Calculated properties

According to r2SCAN, the (110) face of B1 CeN (8.8-Å-thick slab) has a work function φ of 2.2 eV.

At the r2SCAN level, the (10-10) face of trigonal Al2Ir3Mn (P-3m1, no. 164) (14.7-Å-thick slab) shows a work function φ of 4.8 eV.

At the N12 level, the (110) face of orthorhombic Hf3Se (Cmcm, no. 63) (10.1-Å-thick slab) shows a work function φ of 3.3 eV.

According to r2SCAN+D3(BJ)+SOC, the (110) face of tetragonal ScZn3Zr2 (P4/mmm, no. 123) (9.3-Å-thick slab) has a work function φ of 4.0 eV.

According to PBEsol, the (001) face of orthorhombic CuRu6Ta5 (Immm, no. 71) (6.6-Å-thick slab) has a work function φ of 4.9 eV.

According to vdW-DF3-opt2, the (100) surface of VMo5 (Cmmm) (8.8 Å film) has a work function φ of 4.8 eV.

According to PBEsol, the (110) surface of VS (Pnma) (4.1 Å film) has a work function φ of 4.3 eV.

According to PBEsol, the (10-10) surface of MnFe (P-3m1) (4.2 Å film) (remark: doubtful) has a work function φ of 4.8 eV.

At the HSE06 level, the (110) surface of Sr2CaMg3 (P4/mmm) (5.7 Å film) shows a work function φ of 2.7 eV.

According to r2SCAN, the (10-11) face of hexagonal Co6Ge6V (P6/mmm, no. 191) (3.7-Å-thick slab) (remark: doubtful) has a work function φ of 4.6 eV.

At the vdW-DF3-opt1 level, the (100) face of orthorhombic Rh5Ti (Cmmm, no. 65) (7.6-Å-thick slab) shows a work function φ of 5.0 eV.

At the r2SCAN+D3(BJ) level, a sheet of monoclinic Mo2NbS5Se (Cm, no. 8) (2 monolayers) (remark: doubtful) shows a work function φ of 5.8 eV.

At the PBEsol level, the (100) face of tetragonal AgGa2Sc2 (P4/mbm, no. 127) (6.7-Å-thick slab) shows a work function φ of 3.6 eV.

According to TASK, the (001) surface of Cr2As (P4/nmm) (18.7 Å film) (remark: doubtful) has a work function φ of 3.5 eV.

According to HSE06, the (11-20) face of hexagonal Au2CuSn3 (P6322, no. 182) (11.1-Å-thick slab) has a work function φ of 4.4 eV.

At the vdW-DF2 level, the (100) face of tetragonal InNp2Pt2 (P4/mbm, no. 127) (3.8-Å-thick slab) (remark: not the ground state) shows a work function φ of 3.7 eV.

According to r2SCAN+D3(BJ), the (110) surface of TiNbPdZn (P4mm) (7.9 Å film) has a work function φ of 4.1 eV.

According to LDA, a (001) film of Sc5Si2Te2 (≈11-Å-thick layer, indices in the ordered crystal's lattice basis) has a work function φ of 3.1 eV.

At the r2SCAN level, the (110) surface of MnRuNiAl (F-43m) (4.1 Å film) shows a work function φ of 4.6 eV.

According to HSE06, the (100) face of tetragonal CoPtZr4 (I422, no. 97) (9.7-Å-thick slab) has a work function φ of 2.8 eV.

At the BEEF-vdW level, a (100) film of Rh2Zr (~11 Å thick, outermost Rh replaced by Pt) shows a work function φ of 4.3 eV.

At the HSE06 level, the (110) surface of Ir2ZnAl (Fm-3m) (10.6 Å film) shows a work function φ of 4.9 eV.

According to HSE06, the (101) face of tetragonal Ag4CuMg5 (P4/mmm, no. 123) (12.6-Å-thick slab) has a work function φ of 3.7 eV.

At the rev-vdW-DF2 level, the (100) face of tetragonal Ge2Rh2U (P4/nmm, no. 129) (8.3-Å-thick slab) (remark: not the ground state) shows a work function φ of 4.5 eV.

At the PBEsol level, the (001) surface of CaLaSe2 (I41/amd) (14.8 Å film) shows a work function φ of 2.4 eV.

According to r2SCAN+rVV10+SOC, the (001) face of orthorhombic BiGeY (Cmcm, no. 63) (12.4-Å-thick slab) has a work function φ of 3.8 eV.

According to HSE06, the (001) face of orthorhombic NiRu2 (Cmcm, no. 63) (8.4-Å-thick slab) has a work function φ of 5.1 eV.

According to PBEsol, a (110) film of CoH6LiNa2 (~7 Å thick, outermost H replaced by Cl) (remark: doubtful: the cell's symmetry or starting geometry may have kept it from a lower structure) has a work function φ of 4.0 eV.

According to PBEsol, the (11-20) face of rhombohedral AgBa2Cu (R3m, no. 160) (4.6-Å-thick slab) has a work function φ of 2.7 eV.

According to vdW-DF, a (110) film of Cu4NiPd (~9 Å thick, outermost Cu replaced by Au) has a work function φ of 5.1 eV.

According to BLYP, the (110) face of tetragonal Hf5In3 (P4/mmm, no. 123) (10.9-Å-thick slab) has a work function φ of 3.2 eV.

According to HISS, a (010) film of PdTi (thickness: approx. 11 Å, indexing: ordered cell, substitution: Pt for outermost Pd) has a work function φ of 4.2 eV.